Computed values

According to DFT-PBE, GeSi7C8 in R3m has a CBM effective mass of 0.47 m_0.